Calculated properties

[PET-OMat-S (machine-learned potential)] orthorhombic ordered Sc₁.₅In₀.₅TiZnN (No. 69) (remark: doubtful: the cell and its end members may not have kept one structure): formation energy referenced to the P4/mmm phases of Sc₂TiZnN and In₂TiZnN = -9.488 meV/atom